Simulation summary

Sc2PdSb3 (P-4m2), (001) plane strained biaxially by +0.75% by r2SCAN → density of states within about 0.2 eV of the Fermi energy 0.598 states/eV per atom, strain energy per atom 1.232 meV atom⁻¹, mean biaxial stress (tension positive) 1.054 GPa
K2CAs2 (C2/m) by optB86b-vdW → m_h* (harmonic average over directions) 1.025 m_0
Al3B5P5As3 (P3m1) by PET-OMAD-S (machine-learned potential) → enthalpy of formation -0.1 eV per atom
RhPdNi2Ge2 (P4mm) by SCAN → density of states within about 0.2 eV of the Fermi energy 0.390 states/eV per atom
VNb2WSe8 (Pmm2) by BEEF-vdW → density of states within about 0.4 eV of the Fermi energy 0.422 states/eV per atom, maximum atom-resolved spin moment 1.258 μ_B
Sr2Ca2SbBiO (I4mm) by SevenNet-0+D3(BJ) (machine-learned potential) → enthalpy of formation -1.7 eV per atom
HfV2N3 (P2_1/m) by PBEsol → density 9.327 g/cc, mean nearest-neighbor separation 2.023 angstrom, lattice constant a 5.298 angstrom, lattice constant b 2.973 angstrom, lattice constant c 7.288 angstrom, conventional-cell β 90.55 deg
C34H22S4 (C2/m), at 0.5 GPa by DD-PBE0 (remark: doubtful: the k-mesh, or the interpolation on it, may be too coarse) → computed smallest direct gap 1.580 eV
LaTlSeTe (P-6m2), constrained to the YTlSeTe lattice by HSE06 → compression modulus 48 GPa
In3Ga5N7Sb (Pm) by PBEsol → density of states within about 0.4 eV of the Fermi energy 0.105 states/eV per atom
BaLaTi2O6 (P4/mmm), at p = 20 GPa by BLYP → density of states within about 0.2 eV of the Fermi energy 0.242 states/eV per atom
ZrGe2 (P4/nmm) by PET-OMAD-S (machine-learned potential) → total energy with respect to the P6222 structure 126.5 meV atom⁻¹